Simulation summary

[Ru(C2H6O2)(H2O)4]³⁺ complex in water, octahedral, doublet, ligand bound by 2 alcohol OH, protonated at coordinated alcohol O ×2; ligand, in any protonation state: ethylene glycol / B3LYP-D4/C-PCM with no outer waters / shortest bond length from Ru to the ligand's alcohol OH 2.033 Å / longest bond length from Ru to the ligand's alcohol OH 2.078 Å / shortest bond distance between ruthenium and an aqua ligand 2.022 Å / longest Ru–water bond distance 2.080 Å